According to hybrid DFT (HSE06), Ge2Sb2S2Te3 (Cm) has a theoretical electronic band gap of 0.7 eV.
According to DFT (PBEsol), the (101) surface of Zr5Fe4Rh (P4/mmm) (12.4 Å film) has a theoretical electronic band gap of 0.0 eV.
At the hybrid DFT (HSE06) level, a Hf2PdP2(11-20) slab (P63/mmc, #194) (film 7.8 angstroms in thickness) shows a theoretical electronic band gap of 0.0 eV.
According to hybrid DFT (HSE06), a half-Heusler MgPdSb(110) slab (F-43m, #216) (film 11.1 angstroms in thickness) has a theoretical electronic band gap of 0.0 eV.
According to DFT (LDA), ordered Cs0.5Li0.5AgBr2 (I222, #23) has a theoretical electronic band gap of 2.0 eV.
At the MS-PBEl level, a ZrNbMn2(110) slab (Fm-3m, #225) (film 6.5 angstroms in thickness) shows a theoretical electronic band gap of 0.0 eV.
According to sX-LDA, the (010) surface of Cd4ZnSe2Te3 (Imm2) (4.4 Å film) has a theoretical electronic band gap of 2.2 eV.
At the HISS level, Zr2N2O (I4/mmm, #139) shows a theoretical electronic band gap of 3.3 eV.
At the HISS level, MgTaRuIr (F-43m) shows a theoretical electronic band gap of 0.8 eV.
According to HSE12s, Pb2Sn2Te3S (P4/mmm) has a theoretical electronic band gap of 0.0 eV.
At the hybrid DFT (HSE06) level, Sc5Rh6Ga (Immm) shows a theoretical electronic band gap of 0.0 eV.
According to optB88-vdW, PtTeSeS3 (P1, #1) has a theoretical electronic band gap of 0.0 eV.
At the DFT (r2SCAN) level, CuGa2AsTe2 (I-4m2, #119) shows a theoretical electronic band gap of 0.3 eV.
At the DFT (PBEsol) level, SrSnS2 (P21/m, #11) shows a theoretical electronic band gap of 0.6 eV.
According to HSEsol+SOC, a CaLaPdAu(110) slab (F-43m, #216) (film 10.2 angstroms in thickness) has a theoretical electronic band gap of 0.0 eV.
According to r2SCAN+rVV10, a La2NiAgZn(001) slab (P21/m, #11) (film 6.9 angstroms in thickness) has a theoretical electronic band gap of 0.0 eV.